Simulation summary

| Crystal | Symmetry | Functional | Remark | Result |
|---|---|---|---|---|
| hexagonal HfS₂ | P6₃/mmc | r²SCAN+rVV10 | - | exfoliation energy normalised by in-plane area 18.6 meV Å⁻²; ionisation energy of a free-standing layer 7.22 eV; net magnetic moment per unit area of a freestanding monolayer 0 μB per nm²; calculated offset of the lowest direct gap above the band gap E_g in a free-standing single layer 0.29 eV; calculated ΔE_g (free-standing 1L − bulk) 0.96 eV |
| rhombohedral HoOBr | R3̄m | r²SCAN+rVV10 | 4f levels left out | exfoliation energy normalised by in-plane area 14.5 meV Å⁻²; ionisation energy of a free-standing layer 7.60 eV; calculated offset of the lowest direct gap above the band gap E_g in a free-standing single layer 0.53 eV; calculated ΔE_g (free-standing 1L − bulk) 0.04 eV; vacuum potential step across an isolated monolayer 0.00 eV |